First-principles data

r²SCAN predicts that Ru3La2Si5 (P4/mnc) has an enthalpy of formation of -0.85 eV/atom.